- trigonal Ta4WC2N3 [P3m1], vanadium substitutional on tantalum (site 2 of 4), 1/16 substitution: PBEsol+DMFT largest long-lived d-shell local moment in the paramagnetic state 0.237 Bohr magnetons, largest instantaneous d-electron local moment 1.720 Bohr magnetons
- TiMnFe4 [F-43m], Nb substituting for Ti, 1 in 4: PBEsol+DMFT largest long-lived d-shell local moment in the paramagnetic state 3.574 Bohr magnetons, largest instantaneous d-electron local moment 3.732 Bohr magnetons
- D03 Fe3Ga [Fm-3m], Si substituting for Fe (next to 8 Fe), 16.7% Si: PBEsol+DMFT largest long-lived d-shell local moment in the paramagnetic state 2.204 Bohr magnetons, largest instantaneous d-electron local moment 2.524 Bohr magnetons
- tetragonal ZrMoO4 (zirconium molybdenum oxide) [I41/amd]: PBEsol+DMFT largest long-lived d-shell local moment in the paramagnetic state 1.878 Bohr magnetons, largest instantaneous d-electron local moment 2.200 Bohr magnetons
- chalcopyrite ZnSnP2 [I-42d], Ti(Sn) defect, 1/10 substitution: PBEsol+DMFT largest long-lived d-shell local moment in the paramagnetic state 0.036 Bohr magnetons, largest instantaneous d-electron local moment 1.440 Bohr magnetons
- rhombohedral CrTaC2 (chromium tantalum carbide) [R-3m], Mn(Cr) defect, 14.3% Mn doping: PBEsol+DMFT largest long-lived d-shell local moment in the paramagnetic state 1.635 Bohr magnetons, largest instantaneous d-electron local moment 2.358 Bohr magnetons
- TaVGe [Pnma], (010) surface, 3.4 Å film: PBEsol+DMFT largest long-lived d-shell local moment in the paramagnetic state 0.315 Bohr magnetons, largest instantaneous d-electron local moment 1.909 Bohr magnetons, effective mass enhancement 1.164
- Mn4GeS8, (001)-cut slab, thickness t ≈ 14 Å (ordered-cell indices), Te substitution at the outermost S sites: PBEsol+DMFT largest long-lived d-shell local moment in the paramagnetic state 1.843 Bohr magnetons, largest instantaneous d-electron local moment 2.547 Bohr magnetons, effective mass enhancement 2.715
- cubic intermetallic HfFeRhAl [F-43m], (110) facet, 6.5 Å thick layer: PBEsol+DMFT largest long-lived d-shell local moment in the paramagnetic state 1.208 Bohr magnetons, largest instantaneous d-electron local moment 2.045 Bohr magnetons, effective mass enhancement 1.895
- hexagonal MnHgSe2 (manganese mercury selenide) [P63/mmc], V(Mn)^{×} defect, supercell size: 32 atoms: PBEsol+DMFT largest long-lived d-shell local moment in the paramagnetic state 3.132 Bohr magnetons, largest instantaneous d-electron local moment 3.372 Bohr magnetons
- monoclinic CoI3 (cobalt iodide) [C2/m], V(Co)^{×} defect, supercell size: 32 atoms: PBEsol+DMFT largest long-lived d-shell local moment in the paramagnetic state 0.181 Bohr magnetons, largest instantaneous d-electron local moment 1.339 Bohr magnetons
- γ-TiAl: PBEsol+DMFT largest long-lived d-shell local moment in the paramagnetic state 0.298 Bohr magnetons, largest instantaneous d-electron local moment 1.659 Bohr magnetons
- trigonal intermetallic Co2In3 [P-3m1], Zn(Co) defect, 1/12 substitution: PBEsol+DMFT (remark: doubtful: the cells may differ in a second way, such as a distortion that only some of them made, so their differences needn't come from the stated change) largest long-lived d-shell local moment in the paramagnetic state 0.855 Bohr magnetons, largest instantaneous d-electron local moment 1.546 Bohr magnetons
- monoclinic CaLa3Ti4O12 (calcium lanthanum titanium oxide) [Pm], V(O)^{×} defect (site 2 of 8), supercell size: 40 atoms: PBEsol+DMFT largest long-lived d-shell local moment in the paramagnetic state 0.428 Bohr magnetons, largest instantaneous d-electron local moment 1.359 Bohr magnetons
- cubic Cr2GaSe4 (chromium gallium selenide) [Fd-3m]: PBEsol+DMFT largest long-lived d-shell local moment in the paramagnetic state 3.433 Bohr magnetons, largest instantaneous d-electron local moment 3.631 Bohr magnetons
- monoclinic intermetallic Mg3La2Co2 [C2/m], (100) facet, 14.9 Å thick layer: PBEsol+DMFT largest long-lived d-shell local moment in the paramagnetic state 0.368 Bohr magnetons, largest instantaneous d-electron local moment 1.473 Bohr magnetons, effective mass enhancement 1.384
- Ti2W2CN [I-4m2], (100) surface, 6.3 Å film: PBEsol+DMFT largest long-lived d-shell local moment in the paramagnetic state 0.177 Bohr magnetons, largest instantaneous d-electron local moment 1.561 Bohr magnetons, effective mass enhancement 1.110
- tetragonal CuNi5Te8 (copper nickel telluride) [I-4m2]: PBEsol+DMFT largest long-lived d-shell local moment in the paramagnetic state 0.109 Bohr magnetons, largest instantaneous d-electron local moment 1.016 Bohr magnetons
- orthorhombic Ni2SnSb (nickel tin antimonide) [Pbcm], (100) facet, 7.9 Å thick layer: PBEsol+DMFT largest long-lived d-shell local moment in the paramagnetic state 0.100 Bohr magnetons, largest instantaneous d-electron local moment 0.974 Bohr magnetons, effective mass enhancement 1.270
- orthorhombic NiTi2O5 (nickel titanium oxide) [Cmcm], V(O)^{×} defect (next to 2 Ni and 2 Ti), supercell size: 48 atoms: PBEsol+DMFT largest long-lived d-shell local moment in the paramagnetic state 1.866 Bohr magnetons, largest instantaneous d-electron local moment 1.917 Bohr magnetons
- tetragonal intermetallic Ti2Ru3Ni2Al3 [P4mm], (110) facet, 4.3 Å thick layer: PBEsol+DMFT largest long-lived d-shell local moment in the paramagnetic state 0.171 Bohr magnetons, largest instantaneous d-electron local moment 1.577 Bohr magnetons, effective mass enhancement 1.200
- orthorhombic FeSO4 [Pnma], V(O)^{×} defect (1-fold site), supercell size: 48 atoms: PBEsol+DMFT largest long-lived d-shell local moment in the paramagnetic state 3.868 Bohr magnetons, largest instantaneous d-electron local moment 3.886 Bohr magnetons
- rhombohedral intermetallic MnFe5Ni [R3m], Co(Fe) defect (site 4 of 5), 20% Co doping: PBEsol+DMFT largest long-lived d-shell local moment in the paramagnetic state 2.739 Bohr magnetons, largest instantaneous d-electron local moment 3.178 Bohr magnetons
- tetragonal intermetallic TiCo2Al2 [I4/mmm], Sn(Al) defect, 1/10 substitution: PBEsol+DMFT largest long-lived d-shell local moment in the paramagnetic state 0.626 Bohr magnetons, largest instantaneous d-electron local moment 1.659 Bohr magnetons